Computed values

According to HSE06, N_Mo in free-standing monolayer MoSi2N4 has a largest stable q (signed) of 1 e and a smallest stable q (signed) of -1 e. According to ωB97X-D3(BJ), gaseous TaO2H⁻ (doublet, anion of: hydridodioxotantalum) has a harmonic frequency 1 of 6 (lowest to highest) of 278 1/cm, a harmonic frequency 2 of 6 (lowest to highest) of 389 1/cm, a harmonic frequency 3 of 6 (lowest to highest) of 602 1/cm, a harmonic frequency 4 of 6 (lowest to highest) of 892 1/cm, a harmonic frequency 5 of 6 (lowest to highest) of 954 1/cm and a harmonic frequency 6 of 6 (lowest to highest) of 1647 1/cm. At the PBEsol level, the Cu vacancy on Al/Cu-terminated C2/m CuAl(20-1) (ideal cut, cell with β = 125°) (remark: the same calculation in r2SCAN missed its lab check on pure metals' adatoms; a lower path may exist; a lower form of the defect may exist; another, rearranged cut of this plane is lower; this ideal face wouldn't be stable in equilibrium) shows an activation energy for migration along [0-10] of 1.32 eV, a total activation energy of diffusion (E_form + E_mig) in the [0-10] direction, stoichiometric crystal at 300 °C of 1.54 eV, a migration energy barrier transverse to [0-10] of 1.34 eV and a diffusion activation energy normal to [0-10], including the defect formation energy, for the stoichiometric crystal at 300 °C of 1.56 eV. At the transition-state theory on rev-vdW-DF2//r2SCAN+rVV10 level, the reaction HfCl4 → HfCl3* + Cl* at a full inhibitor layer of butanethiol (bound by BuSH → C4H9S* + H*; 4.4 per nm²), less one molecule per cell, on bare (010) surface plane of NiSi (Pnma indexing, shortest cell edge along b) (surface cell area 1.13 nm², p = 10 Pa) (remark: not checked against measurements; a higher saddle may lie on the way; other bonds change too; the product can fall back, so it assumes a further step that takes 1 s; the reference layer relaxed to a lower form; the slab has a lower form; with estimated vibrations) shows a log10 of the site-normalized net reaction rate in s⁻¹ at 150 °C, with competing channels neglected of -6.9, a log10 of the site-normalized net reaction rate in s⁻¹ at 250 °C, with competing channels neglected of -8.0 and a log10 of the site-normalized net reaction rate in s⁻¹ at 350 °C, with competing channels neglected of -8.8. According to r2SCAN, the N dopant at the O site of amorphous In-Ga-O with cation ratio In:Ga = 1:2 (charge +1, as N bonded to an O, with O bonded to Ga at 2.04 Å, In at 2.31 Å, In at 2.43 Å, and N bonded to Ga at 1.93 Å, Ga at 2.01 Å, In at 2.20 Å) (remark: a learned potential made the glass) has a r(O–N) of 1.524 Å, a highest harmonic frequency from a partial Hessian of the defect atoms only of 771 1/cm, a Bader charge q_Bader of that O of -0.90 e and a Bader charge q_Bader of that N of -0.91 e. According to optB88-vdW//rev-vdW-DF2, MoO2Cl* → MoO2* + Cl* on the Mo/Si-terminated (110) surface of tetragonal MoSi2 (remark: this method puts whole depositions too far uphill) has a surface reaction energy ΔE, each adsorbate in its own cell of 0.00 eV. At the r2SCAN+rVV10 level, an isolated Al adatom on Al(111) with 0.25 ML of In substituted into the surface layer (remark: not checked against measurements; the added element's arrangement is assumed) shows an activation energy for adatom hopping along the easiest direction of 0.475 eV and an adatom–surface atom exchange barrier, Eex of 0.519 eV. According to LC-ωPBE-D3(BJ)/SMD//B3LYP-D4, the wet-etch step in which HF and H3O⁺ in water jointly break the Si-O bond of the SiO2 cluster model SiF3-OSi(OH)2F (microsolvated by 3 additional H2O, c(preassociated etchant) = 1 mol/L, associative path) (remark: this method missed its lab check; in ωB97M-V/SMD it lies below a neighboring minimum, so is no barrier from that side) has a G(TS3, H transfer) − G(isolated reactants) at 25 °C of 21.1 kJ mol⁻¹ and a fourth transition-state free energy with respect to infinitely separated reactants (silicon–oxygen bond cleavage, 25 °C) of 38.3 kJ mol⁻¹. According to r2SCAN with semicore states, an In atom (bonded to 6 O at 2.12 to 2.28 Å) in amorphous In-Zn-O with In:Zn = 5:1 (defect-free, melt-quenched sample 2) (remark: such values missed their lab check, which had only other elements; a learned potential made the glass) has a ¹¹⁵In quadrupole coupling C_Q (eQV_zz/h) of 203 MHz. At the r2SCAN+rVV10 level, a single Ru adatom on the Mo(110) surface alloy with 25 at.% Mg in the outermost layer (remark: the added element's arrangement is assumed) shows a nearest-neighbor Mo distance at the lowest-energy site of 2.41 Å, an adsorption height at the most stable site, measured from the clean surface's topmost atom of 1.13 Å, a net Bader charge at the lowest-energy adsorption site of -0.92 e and a Hirshfeld spin moment (absolute value) of the adsorbed atom at its global-minimum adsorption site of 0.00 μ_B. At the ωB97X-D3(BJ) level, the reactant complex of the gas-phase abstraction Ni(acac)2 + OH → Ni(CH3C(O)CHC(CH2)O)(acac) + H2O (quartet; acac: acetylacetonate) shows a r_C–H (bond cleaved in the reaction) of 1.10 Å, a Mayer bond order of the reaction's scissile C–H bond of 0.95, a distance between the O and H atoms that become bonded in the reaction of 4.50 Å and an O-H Mayer bond order (bond formed by the reaction) of 0.00. According to r2SCAN, tungsten replacing silicon (WSi) in TaSi2 (tantalum silicide) (P6222, no. 180) (remark: not checked against measurements) has a relative formation energy of W (most stable site = 0) under extreme Ta-rich conditions, at which a native defect forms at no energy cost of 0.00 eV, a relative formation energy of W (most stable site = 0) under extreme Si-rich conditions, at which a native defect forms at no energy cost of 6.14 eV and a relative formation energy of W (most stable site = 0) at chemical potentials midway between the two limits of 3.02 eV. At the transition-state theory on r2SCAN+rVV10 level, the reaction SiH3CH3(g) → SiH2CH3* + H* (dissociative adsorption) at the two atoms of one dimer (bare Si and bare Si) on H-terminated Si(001)-(2×1) except at the reaction site (2.36 nm² supercell) (remark: this method missed its lab check on barriers) shows a log10(k/s⁻¹) from the adsorbed state at 800 °C of 10.9 and a log10(k/s⁻¹) from the adsorbed state at 1000 °C of 11.1. At the r2SCAN + harmonic transition-state theory level, a threefold-coordinated Ga with a dangling bond, bonded to two Sb and one O, near the interface of Al2O3 on the Ga-terminated GaSb(001) surface (0.2 Å into the GaSb from interface 1, the upper cation-terminated (001) face of GaSb against Al2O3, total charge 0, reaction: Ga• + H2 → Ga-H + H) (remark: one path at one site in one model; the released atom ends up bonded, not free; the products have a lower arrangement; only H's modes are counted; no tunnelling; not checked against measurements) shows a kinetic isotope effect on the reverse rate constant, kH/kD, at 125 °C of 2.4 and a kinetic isotope effect on the reverse rate constant, kH/kD, at 400 °C of 1.8. At the r2SCAN + T-matrix and Boltzmann transport level, germanium replacing zinc (GeZn) in ZnO (zinc oxide) (charge state +2, free-carrier scattering neglected, defect concentration 1 × 10²⁰ cm⁻³) (remark: this method missed its lab check on dopants that give free carriers; the defect's scattering is probably a little low) shows an average rate of phonon scattering by defects at 1.5 THz of 1.3 ns⁻¹, an average rate of phonon scattering by defects at 2 THz of 4.5 ns⁻¹, an average rate of phonon scattering by defects at 3 THz of 42 ns⁻¹ and an average rate of phonon scattering by defects at 4 THz of 49 ns⁻¹. According to PBEsol, Mg-doped polar orthorhombic ZrO2 (Pca2₁) with Mg on 6.25% of cation sites and charge-compensating vacancies on 3.12% of O sites (unstressed, disorder represented by a single Zr30Mg2O62 quasirandom cell) (remark: not checked against measurements) has a tr(ε∞)/3 of 5.32. At the harmonic transition-state theory on rev-vdW-DF2 level, *HCHO → *CH2 + *O on NbSi2(10-12) (Si-terminated) (remark: this method missed its lab check on barriers; the surface itself rearranges) shows a log₁₀ of the forward rate constant kf (s⁻¹) at 200 °C of 5.0, a log₁₀ of the forward rate constant kf (s⁻¹) at 300 °C of 6.5, a log₁₀ of the forward rate constant kf (s⁻¹) at 400 °C of 7.6, a log10 kb (s⁻¹ per site, unit coverages) at 300 °C of -6.7 and a base-10 logarithm of the reactive sticking coefficient at 300 °C of 0.0. At the rev-vdW-DF2 level, ZnMe2 adsorbed on Ir(111), with a quarter layer of O in fcc hollows (2×2) (coverage 0.98 per nm², reacted: split into ZnCH3 (on Ir) and CH3 (on Ir), 1 Zn-C bond opened) (remark: not checked against measurements) shows a reactive adsorption energy from the gas (negative if exothermic) of -2.09 eV. At the r2SCAN+rVV10 level, tricarbonyl(trimethylenemethane)ruthenium adsorbed on a full inhibitor layer of butanoic acid (bound by nPrCOOH + OH* → C4H7O2* + H2O; 3.4 per nm²), less one molecule per cell, on a-SiO2 with a surface OH coverage of 4.1 per nm² (surface cell area 1.45 nm²) (remark: one patch of a glass that a learned potential made; the slab has a lower form) shows a shortest distance from the molecule's O to an inhibitor's H of 2.55 Å, a vertical position of the precursor's Ru atom relative to the topmost non-hydrogen atom of the unperturbed layer, positive above of -0.5 Å and a net Bader charge of the adsorbed molecule of 0.00 e. At the rev-vdW-DF2//r2SCAN+rVV10 level, the reaction [C4H7O]* + Hf(OtBu)4 → OtBu* + [C4H7O]Hf(OtBu)3* (Hf(OtBu)4 = tetrakis(tert-butoxo)hafnium) at a full inhibitor layer of butanal (bound by butanal → C4H7O* + ½ H2; 3.8 per nm²) on clean (0001) facet of Ru (surface cell area 1.57 nm²) (remark: not checked against measurements; from a constrained structure, not a true saddle) shows an apparent activation energy relative to the separated reactants of 3.07 eV and a reaction barrier from the adsorbed state of 3.98 eV. According to r2SCAN+rVV10, the 16-cation-layer free-standing (11-20) slab of hexagonal wurtzite GaN (P63mc) (bare surfaces) (remark: not checked against measurements) has a mean cation Bader charge QB in cation layer 1 from the surface, averaged over the upper and lower faces of 1.52 e, a mean cation Bader charge QB in cation layer 2 from the surface, averaged over the upper and lower faces of 1.62 e, a mean cation Bader charge QB in cation layer 3 from the surface, averaged over the upper and lower faces of 1.61 e, a mean cation Bader charge QB in cation layer 4 from the surface, averaged over the upper and lower faces of 1.62 e, a mean cation Bader charge QB in cation layer 5 from the surface, averaged over the upper and lower faces of 1.62 e and a mean cation Bader charge QB in cation layer 6 from the surface, averaged over the upper and lower faces of 1.62 e. At the ωB97X-D3(BJ) level, the product complex of the gas-phase reaction HfCp2Cl2 + SiF(OH)(OSiH3)2 → Hf(OSiF(OSiH3)2)CpCl2 + CpH (singlet; second reactant: a molecular model of a silanol beside a fluoride; surface modeled: silica) shows a r_Hf–C (bond cleaved in the reaction) of 3.91 Å, a Mayer bond order of the reaction's scissile Hf–C bond of 0.03, a r_H–O (bond cleaved in the reaction) of 4.60 Å, a Mayer bond order of the reaction's scissile H–O bond of 0.00, a distance between the Hf and O atoms that become bonded in the reaction of 1.94 Å and a Hf-O Mayer bond order (bond formed by the reaction) of 0.97. According to HSE06-D3(BJ)//r2SCAN+rVV10, the reaction Cl* + H* → HCl(g) (recombinative desorption) at the two atoms of one dimer (Ge-Cl and Ge-H) on Ge-monolayer-covered Si(001)-(2×1), H-terminated except at the reaction site (2.36 nm² supercell) (remark: r2SCAN+rVV10 missed its lab check on barriers; no saddle was found) has an E_act of 2.18 eV. At the r2SCAN+rVV10 on rescaled rev-vdW-DF2 geometries level, substitutional Br at the Al site 2.7 Å below the Al-terminated γ-TiAl(110) surface (orientation given in four-atom-cell notation) (remark: the same calculation in rev-vdW-DF2 missed its lab check on pure metals; the slab may have a lower magnetic state) shows a substitution energy of Br for Al (Br referenced to gas-phase HBr minus ½ H2, Al to solid Al) of 2.89 eV and a solute segregation energy (zero at the corresponding site 5.5 Å deep, negative where this site is more stable) of 0.09 eV.